[rev-vdW-DF2//r²SCAN+rVV10] Si(111) covered by 1 ML F (one per top Si atom), etch step (*Si)3Si• + HBr(g) → (*Si)3SiBr + H(g) (the dangling bond taking Br from HBr), 1.15 nm² surface cell (remark: r2SCAN+rVV10 missed its lab check on barriers; semilocal DFT tends to lower or remove radicals' barriers): Ea from the adsorbed state = 0.66 eV, saddle-point energy relative to the separated reactants = 0.38 eV, reverse activation barrier relative to the adsorbed products = 0.00 eV, Ea,overall (largest rise from any state to a later one, incl. desorption) = 0.70 eV